crystal  symmetry  system  functional  result
ordered Cd0.5Zn0.5Te  Pna21  -3.6% uniaxial strain along [001]  PET-OMat-S (machine-learned potential)  elastic strain energy 8.376 meV atom⁻¹; uniaxial normal stress (compression negative) -2.266 GPa
Cu3SbS4  P-43m  -1% biaxial strain in the (110) plane  SevenNet-l3i5 (machine-learned potential)  elastic strain energy 0.647 meV atom⁻¹; mean in-plane stress σ∥ (positive = tensile) -0.508 GPa
In2Ga2SSe3  Pm  -3.6% biaxial strain in the (001) plane  PET-OMAD-S+D3(BJ) (machine-learned potential)  elastic strain energy 21.35 meV atom⁻¹; mean in-plane stress σ∥ (positive = tensile) -4.174 GPa
CoPt3  Pm-3m  -1% biaxial strain in the (110) plane  MEAM (force field)  elastic strain energy 3.088 meV atom⁻¹; mean in-plane stress σ∥ (positive = tensile) -3.444 GPa
SrNiO3  P63mc  -2.25% biaxial strain in the (11-20) plane, other dimensions held  DFT-PBEsol  elastic strain energy 9.225 meV atom⁻¹; mean in-plane stress σ∥ (positive = tensile) -4.789 GPa
stannite copper zinc germanium selenide  -  +2% biaxial strain in the (100) plane  CAM-B3LYP  elastic strain energy 4.604 meV atom⁻¹; mean in-plane stress σ∥ (positive = tensile) 1.635 GPa
TiHf2Se6  C2/m  +0.5% uniaxial strain along [010]  r2SCAN+D3(BJ)  elastic strain energy 0.187 meV atom⁻¹; uniaxial normal stress (compression negative) 0.597 GPa
V7NbB8  C2  +1% biaxial strain in the (001) plane  PET-MAD-S 1.6 (machine-learned potential)  elastic strain energy 3.502 meV atom⁻¹; mean in-plane stress σ∥ (positive = tensile) 5.955 GPa